Crystal, System, Method, Remark, Result
amorphous Hf2Si2O5N2, "one H2 molecule, at one cell's bottleneck, in a ring of 3 Hf, 2 Si, 1 N and 4 O atoms, centred 1.57 Å from the nearest atom of the undisturbed glass, closest contact H to O 1.69 Å", r²SCAN on r²SCAN+rVV10 geometries, not checked against measurements; a learned potential made the glass; bonds of the glass change, "bottleneck energy of the easiest permeation path through the glass, relative to the permeant in vacuum 1.79 eV; diffusion activation energy E_D (maximum along the most favourable pathway through the glass, measured from the most stable site) 1.97 eV"
InGaZnO4 in non-crystalline form, "one Kr atom, at one cell's bottleneck, in a ring of 3 In, 3 Zn and 6 O atoms, centred 2.04 Å from the nearest atom of the undisturbed glass, closest contact Kr to O 2.64 Å", r²SCAN+rVV10, not checked against measurements; a learned potential made the glass; bonds of the glass change; a lower path may be missing, "bottleneck energy of the easiest permeation path through the glass, relative to the permeant in vacuum 4.72 eV; diffusion activation energy E_D (maximum along the most favourable pathway through the glass, measured from the most stable site) 3.03 eV; ZPVE contribution to the permeation energy barrier 0.02 eV"
HfAl2O5 in non-crystalline form, "one triplet O2 molecule, at one cell's bottleneck, in a ring of 4 Al, 1 Hf and 5 O atoms, centred 1.74 Å from the nearest atom of the undisturbed glass, closest contact O to O 2.27 Å", PBE0-D3(BJ) on r²SCAN+rVV10 geometries, "not checked against measurements; a learned potential made the glass; the search can miss sites where the gas takes an electron or reacts; for the intact gas, which may also react with the glass", "bottleneck energy of the easiest permeation path through the glass, relative to the permeant in vacuum 3.52 eV; diffusion activation energy E_D (maximum along the most favourable pathway through the glass, measured from the most stable site) 1.82 eV"
Al3O3N in non-crystalline form, "one triplet O2 molecule, at one cell's bottleneck, centred 1.08 Å from the nearest atom of the undisturbed glass, closest contact O to Al 2.01 Å", PBE0-D3(BJ) on r²SCAN+rVV10 geometries, "not checked against measurements; a learned potential made the glass; bonds of the glass change; the search can miss sites where the gas takes an electron or reacts; for the intact gas, which may also react with the glass; the gas is partly an ion, which semilocal DFT favours; some of the gas's spin passes to the glass; the barrier is only a lower bound for its path", "bottleneck energy of the easiest permeation path through the glass, relative to the permeant in vacuum 4.07 eV; diffusion activation energy E_D (maximum along the most favourable pathway through the glass, measured from the most stable site) 1.84 eV"